According to HSE06 hybrid DFT, HfNaCsTe3 in C2/c has a computed VBM–CBM gap of 1.7 eV.